First-principles data

| Compound | Case | Method | Remark | q (E_VBM ≤ E_F ≤ E_CBM, GaAs) [e] |
|---|---|---|---|---|
| an As dangling bond (backed by two Ga) with added NH2 near the interface of Al2O3 on As-terminated GaAs(001) | 0.7 Å into the GaAs from interface 1, the upper As-terminated (001) face of GaAs against Al2O3 | DFT (r2SCAN) | one site in one model; shallow levels aren't counted; a lower structure may be missing; the passivant also bonds to other atoms; a nearby site is lower; a lower state of another sort isn't counted | 0.00 |